[DFT-PBEsol] Fr2PdBr6 (No. 225), Co atom occupying a Pd lattice site, site fraction 1/4: total spin moment ms of the cell = 0.999 μ_B
[DFT-r2SCAN] PbVAsO6 (No. 149), (11-20) slab, 5.0 Å thick film: electron affinity χ = 5.3 eV
[DFT-r2SCAN] CrMo3C2N2 (P3m1), (11-20) surface, 7.0 Å film (remark: doubtful): net magnetization = 0.1 μB per atom
[r2SCAN+SOC] Ag4Al3 (No. 71), (100) slab, 4.6 Å thick film (remark: doubtful: it includes the strain energy of another functional's geometry): surface energy σ = 1.1 J/m^2
[DFT-HSE06] Cu2SiS3 (No. 36), (110) slab, 16.3 Å thick film: surface energy σ = 0.4 J/m^2
[DFT (LDA)] PrSn3, (111) film, about 8 Å thick, with Pb for the outermost Sn: spin polarization near the Fermi level = 86.50 %, largest atomic spin magnetic moment = 2.132 μ_B
[DFT (LDA)] ScRuNiSi2 (No. 119), neutral Ru vacancy defect, 25-atom cell, chemical potentials of the pure elements (remark: doubtful: it includes the strain energy of another functional's geometry): formation energy = 1.7 eV
[r2SCAN+rVV10] Ni4Cu3Zn (No. 139) (remark: doubtful): density of states within about 0.2 eV of the Fermi energy = 1.183 states/eV per atom
[DFT-r2SCAN] InGa4BP6 (No. 156), neutral Ga antisite on the In site, 48-atom cell, chemical potentials of the pure elements: formation energy = -0.7 eV
[DFT (LDA)] Ba2Zn (No. 140), (101) slab, 11.0 Å thick film: work function φ = 1.0 eV
[DFT-HSE06] AlBiS2 (No. 13), (001) slab, 11.8 Å thick film: theoretical electronic band gap = 0.0 eV
[r2SCAN+rVV10] rhombohedral trinickel diselenide, (10-10) slab, 5.1 Å thick film: density of states within about 0.2 eV of the Fermi energy = 0.849 states/eV per atom